We ran PBEsol ΔSCF on r2SCAN+rVV10 geometries on a surface O atom (bonded to H and Ta, and to Mo of the adsorbate; 1.9 Å below the adsorbate-free surface's top heavy atom) beside intact adsorbed MoO2Cl2 on Ta2O5 (amorphous, 4.7 surface OH per nm²) (coverage 0.79 × 10¹⁴ cm⁻²) (remark: its lab check passed, but had no case like this; one small patch, and a learned potential made the glass; the surface is metastable, as it has a lower form) and found that its O 1s binding energy (referenced to the vacuum level of the adsorbate-free surface, calibrated to one measured line) is 536.95 eV and its O 1s relative binding energy (substrate line set to zero) is 1.61 eV.
We ran HSE06 on a Zn atom (bonded to 3 O at 1.86 to 1.91 Å; 3.0 Å from the defect's centre; 1.6 Å into the amorphous InGaZn4O7 from the interface) at an O vacancy with added S (charge +6; 0.9 Å into the amorphous Al2O3 from the interface) in a stack of amorphous Al2O3/amorphous InGaZn4O7 heterostructure (remark: one small model of the interface; includes a wider rearrangement of the stack; an unsure alignment; atoms move off their sites; the passivant doesn't stay bonded at the defect) and found that its ground-state intrinsic atomic orbital charge q_IAO of Zn is 1.47 e.
We ran r2SCAN-D4//ωB97X-D3(BJ) on the gas-phase dissociative ionization e⁻ + FeCpEt(CO)2 → FeEt(CO)2 + Cp⁺ + 2 e⁻ (remark: not checked against measurements) and found that its thermodynamic threshold (T = 0 K) is 11.40 eV.
We ran HSE06 ΔSCF on r2SCAN+rVV10 geometries on a C atom (in C2H6Al; bonded to 3 H and Al, and to Zn of the surface) of the adsorbed product of the step AlMe3 → AlMe2* + Me* on clean (10-10) surface of wurtzite ZnO (coverage 0.75 × 10¹⁴ cm⁻²) (remark: not checked against measurements; the product may have lower forms) and found that its C 1s core-level shift with respect to C bound to 3 H and Al in gaseous TMA is -0.38 eV.
We ran r2SCAN on W occupying Sc sites at the coincidence-lattice interface of Al3Sc(111) against N-terminated TiN(111) (substitutional at the Sc site under greatest compression, 0.87 nm² per solute, 1:4 supercell matching, rotation 0°, in-plane strain in TiN of -3.4% and -3.4%) (remark: not checked against measurements; an idealized interface, with no sites tried inside the TiN) and found that its ΔE_seg from a substitutional site in bulk Al3Sc (negative = attractive) is 0.38 eV.
We ran PBE0-D3(BJ)/SMD//B3LYP-D4 on the aqueous cleavage of the Si-O bond of SiF-O at a corner of the cube Si8O12, whose other corners bear H (a cluster model of SiO2) by water (helped by H3PO4) (3 added explicit waters, c(etchant) = 1 mol/L, along the associative path) (remark: this method missed its lab check) and found that its free energy of the pre-reaction complex with respect to the isolated reactants at 25 °C is 23.3 kJ/mol, its free energy of TS1 (Si–O formation with H transfer) relative to the isolated reactants at 25 °C is 71.5 kJ/mol, its free energy ΔG of the reaction intermediate referenced to infinitely separated reactants (adduct, 25 °C) is 68.1 kJ/mol, its Gibbs free energy of TS2 (Si–O bond cleavage with 2 H transfers) relative to the separated reactants at 25 °C is 69.6 kJ/mol and its ΔG_PC relative to isolated reactants (T = 25 °C) is 17.0 kJ/mol.
When SiH2Cl2 adsorbed at 9.6 CO nm⁻² precoverage on the Si-terminated tetragonal WSi2(112) surface (1.24 nm² of surface per periodic cell) is calculated with r2SCAN+rVV10//rev-vdW-DF2 (remark: the same calculation in rev-vdW-DF2 missed its lab check on clean surfaces; the surface itself rearranges; the layer rearranges into a lower form than its reference; the layer has a lower arrangement that the search missed; the search may have missed a lower arrangement of the layer; may include a further rebuilding of the surface; the layer is metastable), the chemisorption or physisorption energy (negative if bound) is -0.36 eV and the adsorption energy relative to that on the clean surface (positive = destabilized) is 0.03 eV.
When an O atom (neighbours Ga at 1.86 Å (which has 5 O), Zn at 1.96 Å (4 O), Ga at 1.98 Å (5 O), Ga at 2.22 Å (4 O); 2.44 Å from the defect) at interstitial H (charge -1; as H on metal; nearest metals Ga at 1.6 Å, Zn at 2.4 Å, Ga at 2.8 Å, Zn at 2.9 Å and Ga at 3.0 Å) in amorphous 1:4:1 indium-gallium-zinc oxide is calculated with r2SCAN ΔSCF (remark: not checked against measurements; a learned potential made the glass; usually not the lowest form at this charge; without the cell's charged background, about 0.2 eV higher per unit of positive charge), the O 1s core-level shift (CLS) from the mean O binding energy in the pristine film is 0.02 eV.